DFT results

According to HISS, the Si_2Ge≡Ge• dangling bond with added F, near the SiO2/relaxed Si0.75Ge0.25(001) interface (located in Si0.75Ge0.25, interface 1 at a distance of 1.4 Å) (remark: one site in one model; the site was built around H, so may be tight; a lower structure may be missing; not checked against measurements) has a passivation energy referenced to molecular F2 (negative = exothermic, E_F at mid-gap of Si0.75Ge0.25) of -3.92 eV and a passivation energy ΔE_pass with HF as precursor and 1/2 H2 as by-product (negative = exothermic), E_F at midgap of Si0.75Ge0.25 of -0.88 eV. At the r²SCAN level, a regular Si–Si bond with an extra F near the interface of SiO2 on Si0.25Ge0.75(001) at its own relaxed lattice constant (located in Si0.25Ge0.75, interface 2 at a distance of 0.7 Å) (remark: one site in one model; the passivant doesn't stay bonded at the defect; the defect moves or rebonds away from this site; not checked against measurements) shows a passivation energy referenced to molecular F2 (negative = exothermic, E_F at mid-gap of Si0.25Ge0.75) of -3.52 eV and a passivation energy ΔE_pass with HF as precursor and 1/2 H2 as by-product (negative = exothermic), E_F at midgap of Si0.25Ge0.75 of -0.70 eV. At the HSE06 level, missing O atom with 2 F atoms added, near the boundary of amorphous HfO2 on amorphous InGaZnO4 (5.7 Å deep in a-HfO2, measured from interface 1) (remark: one site in one model; a lower structure may be missing; not checked against measurements) shows a passivation energy with respect to molecular F2 for E_F at midgap of amorphous InGaZnO4 (exothermic < 0) of -4.30 eV and a passivation energy by reaction with 2 HF molecules and release of H2, negative if exothermic, Fermi level at midgap of amorphous InGaZnO4 of 1.51 eV.